Calculated properties

Task: estimate the evGW@r2SCAN result for KAlSe2 (I-42d) (at 2 GPa).
Answer: theoretical smallest valence-to-conduction band gap at the same k-point 4.923 eV